- BeCdSe2 (P-4m2): DFT-HSE06 computed max. energy gap near EF 2.475 eV, computed E_LUMO − E_HOMO 2.475 eV
- MgCrF6 (No. 149): DFT-HSE06 (remark: doubtful) computed max. energy gap near EF 2.941 eV
- Cs3As2Cl9 (No. 164), Ba_Cs (site 2 of 2), 1 out of 6: DFT-r2SCAN (remark: doubtful) computed max. energy gap near EF 1.280 eV
- GdScO3 (Pnma), Er substituting for Gd, 12.5% Er: DFT-HSE06 (remark: doubtful) computed max. energy gap near EF 6.030 eV
- tetragonal Rb2PdH4 (I4/mmm), substitutional K impurity at the Rb site, 1 in every 8 substituted: TM computed max. energy gap near EF 2.553 eV, computed E_LUMO − E_HOMO 2.553 eV
- CsAuTe (No. 51), Au_Cs (q = 0), supercell of 24 atoms: DFT-HSE06 computed max. energy gap near EF 2.193 eV, computed E_LUMO − E_HOMO 2.193 eV
- CuZnGaSe3 (No. 8), In_Zn, 1 out of 6: DFT-HSE06 computed max. energy gap near EF 0.918 eV, computed E_LUMO − E_HOMO 0.000 eV
- Mg2GaPN4 (No. 31): DFT-HSE06 computed max. energy gap near EF 4.063 eV, computed E_LUMO − E_HOMO 4.063 eV